Computed values

Calculations on Rb₃CrO₄ (space group No. 121) with HSE06 yield a largest on-site spin moment of 0.957 μB. Calculations on MnZrO3 (space group R3c) (+1.5% biaxial strain in the (0001) plane) with PBEsol yield a largest on-site spin moment of 4.315 μB, a strain-induced change in total energy of 4.335 meV/atom and an average in-plane stress (tensile positive) of 4.111 GPa.